First-principles data

Compound	Symmetry	Functional	Remark	Result
BeIr₅Mg₂B₂	P4/mbm	r2SCAN	metallic, and in good metals electrons carry most of the heat	B/G ratio 2.09; longitudinal sound velocity 5.26 km/s; transverse wave speed c_T 2.85 km/s; Debye-averaged speed of sound 3.18 km/s; θ_D 411 K; amorphous limit of the lattice thermal conductivity 1.1 W/mK
BiSb₂	C2/m	r2SCAN+rVV10	-	partial DOS of Bi 6s states at E_F per eV and Bi atom 0.001; partial DOS of Bi 6p states at E_F per eV and Bi atom 0.011; partial DOS of Sb 5s states at E_F per eV and Sb atom 0.003; partial DOS of Sb 5p states at E_F per eV and Sb atom 0.014
YScZn10	Pmmm	r2SCAN	-	imaginary dielectric function ε_2 (interband only) at 3 eV 23; imaginary dielectric function ε_2 (interband only) at 5 eV 7.4
Ru₂Li₆O₇	P-1	r2SCAN	-	calculated direct gap E_g^dir 0.35 eV
ZnAgCu₂	Cmcm	r2SCAN	-	imaginary dielectric function ε_2 (interband only) at 0.5 eV 23; imaginary dielectric function ε_2 (interband only) at 0.75 eV 12; imaginary dielectric function ε_2 (interband only) at 1 eV 24; imaginary dielectric function ε_2 (interband only) at 1.25 eV 29; imaginary dielectric function ε_2 (interband only) at 1.5 eV 13; imaginary dielectric function ε_2 (interband only) at 2 eV 5.1
BiGaIn₂	P4/mmm	r2SCAN+rVV10	-	In 5s PDOS per atom integrated over occupied states 1.4; E_F-referenced center of mass of the occupied In 5s partial DOS -4.48 eV; In 5p PDOS per atom integrated over occupied states 1.6; E_F-referenced center of mass of the occupied In 5p partial DOS -3.87 eV; Ga 4s PDOS per atom integrated over occupied states 1.6; E_F-referenced center of mass of the occupied Ga 4s partial DOS -4.85 eV
MgSr₂SbO₆	Fm-3m	r2SCAN	-	ω_p 1.94 eV; r.m.s. Fermi speed 2.20 ×10⁵ m/s; ρ·λ 30.7 ×10⁻¹⁶ Ω m²; charge-current spin polarization P_j -100 %
SnSr₄Se₅	I4	HSE06	-	calculated E_gap 2.48 eV
Sc2RuGa3	R-3m	r2SCAN	-	bulk elastic modulus 126 GPa
InAu₂Ag₃	C2/c	r2SCAN	-	⟨ε_2^inter⟩ (800–2500 nm) 41
YOsB2	Pnma	r2SCAN	-	volume 12.4 A^3/atom
VFeSi2	Immm	r2SCAN	-	calculated E_gap 0.00 eV
Sr3BiAlO6	P21/c	r2SCAN shifted to the HSE06 gap	-	direct optical absorption onset E_onset at 1 μm⁻¹ 4.03 eV; calculated absorption onset relative to the band gap 0.95 eV; direct optical absorption onset E_onset at 10 μm⁻¹ 4.26 eV; direct-transition absorption coefficient α(589 nm) 0.00 per μm; ideal solar cell efficiency η (thickness L = 0.5 μm, direct absorption) 0.0 %
meyerhofferite (CaB₃O₃(OH)₅·H₂O)	-	r2SCAN+rVV10 shifted to the HSE06 gap	-	n (λ = 589 nm, E at 41° to c) 1.53; n (λ = 589 nm, E at 49° to c) 1.55; index of refraction at 21° to the b-axis for a wavelength of 589 nm 1.58
AlRhPt₂	Cmmm	r2SCAN	-	imaginary dielectric function ε_2 (interband only) at 0.5 eV 73; imaginary dielectric function ε_2 (interband only) at 0.75 eV 52; imaginary dielectric function ε_2 (interband only) at 1 eV 37; imaginary dielectric function ε_2 (interband only) at 1.25 eV 32; imaginary dielectric function ε_2 (interband only) at 1.5 eV 26; imaginary dielectric function ε_2 (interband only) at 2 eV 21
Co₅Mn₂V	I4/mmm	r2SCAN	-	Co–Co nearest-neighbor distance 2.45 Å; distance between the nearest vanadium and cobalt atoms 2.45 Å; distance between the nearest manganese and cobalt atoms 2.52 Å
Ga₄IrNiSr₂	Amm2	r2SCAN	-	ρλ product along the least favorable axis 27.5 ×10⁻¹⁶ Ω m²
MnNi6Al	P4/mmm	r2SCAN	-	enthalpy of formation -0.30 eV per atom
ZnY₆Te₃Se₂	C2/m	r2SCAN+rVV10	-	imaginary dielectric function ε_2 (interband only) at 0.5 eV 19; imaginary dielectric function ε_2 (interband only) at 0.75 eV 14; imaginary dielectric function ε_2 (interband only) at 1 eV 17; imaginary dielectric function ε_2 (interband only) at 1.25 eV 14; imaginary dielectric function ε_2 (interband only) at 1.5 eV 10; imaginary dielectric function ε_2 (interband only) at 2 eV 7.0
C₁₀H₆CdN₁₀O₆	C2/c	r2SCAN+rVV10	-	N 2p PDOS per atom integrated over occupied states 3.0; mean energy of the filled nitrogen 2p states measured from the valence band edge -5.00 eV; H 1s PDOS per atom integrated over occupied states 0.7; mean energy of the filled hydrogen 1s states measured from the valence band edge -6.18 eV
Y2Ti4In3C3	C2/c	r2SCAN	-	ω_p 2.42 eV; r.m.s. Fermi speed 3.15 ×10⁵ m/s; ρ·λ 27.6 ×10⁻¹⁶ Ω m²; ħω_p,min 1.21 eV; ħω_p (max) 2.91 eV; ρλ along the most favorable axis 19.0 ×10⁻¹⁶ Ω m²
Pt₃Ni₃Co₂	Immm	r2SCAN	-	density of states at the Fermi level with spin-orbit coupling 0.90 per eV per atom; cohesive energy E_c including the spin-orbit interaction 4.91 eV per atom
CoMoPoO6	P21212	r2SCAN+U+rVV10	-	DOS effective mass m*_DOS (holes) 4.1 m_e; effective DOS N_v (T = 300 K) 2.1e+20 cm^-3; separation of the two highest valence bands in the VBM spin channel 0.29 eV
KZr₂P₃O₁₂	R-3c	r2SCAN	-	enthalpy of formation -2.97 eV per atom